First-principles data

Ta-on-Hf substitutional defect near the amorphous HfO2/amorphous SiO2 heterointerface, site in the amorphous HfO2 film, 0.1 Å off interface 2, CN = 7 (O)
functional: TASK
remark: one site in one model; includes a wider rearrangement of the stack; the same calculation in HSE06 missed its lab check
thermodynamic transition level ε(+1/-1) relative to the valence band maximum of amorphous HfO2: 3.84 eV